ferroelectric orthorhombic HfO2, oxygen vacancy next to a silicon-for-hafnium substitution, charge -1, spin 1/2, on the O site with 3 Hf at a mean 2.10 Å, about C1 symmetry, nucleus: O with 1 Si at 1.74 Å and 2 Hf at 2.07 to 2.20 Å, 1.74 Å from the atom with the most spin; DD-PBE0 on HSE06 geometries (remark: the electron may be partly the host's own); isotropic hyperfine interaction with the oxygen-17 nucleus: -6.51 MHz; uniaxial hyperfine constant b of the oxygen-17 nucleus (A∥ = a + 2b): -4.39 MHz; e²qQ/h for ¹⁷O: -3.58 MHz; net spin within the atom's Voronoi cell: 0.040 electrons